DFT results

surface reaction SiH2Br2* → SiH2Br* + Br* over ZrSi2(021), Si-terminated, axes c < a < b | rev-vdW-DF2 (remark: not checked against measurements) | ΔE_rxn (species adsorbed separately) -1.69 eV
SiO2(101) (α-cristobalite, 4.9 single silanols/nm²), band of the O-H stretch of hydrogen-bonded OH bonded to Hf (one mode per cell) at the reacting site after the step O-Hf(C5H5)(NMe2)(OH)* + H2O → O-Hf(C5H5)(OH)2* + HNMe2 (earlier: HfCp(NMe2)3 binds at O-H and loses NMe2 as HNMe2, then H2O replaces the grafted group's NMe2 with OH, releasing HNMe2), slab model with a cell area of 1.6 nm² | rev-vdW-DF2 (remark: such values missed their lab check in r2SCAN+rVV10; the product may have lower forms) | harmonic normal-mode frequency 3537 cm-1